Computed values

r2SCAN+rVV10 gives RuCo2NiRh2Al6 (Pmm2) a theoretical VBM–CBM gap of 0.00 eV.
DFT (r2SCAN) gives C2H2N4O12 (P21/c) (-1.2% biaxial strain in the (010) plane) a hole effective mass (harmonic mean over directions) of 3.543 m₀.
HSEsol gives tetragonal Rb2CuCl3 (I4/mmm, No. 139) an effective mass of electrons of 0.45 m₀.
rev-vdW-DF2 gives monoclinic GdInCl6 (C2/c, No. 15) an average volume per atom of 28.5 Å³/atom.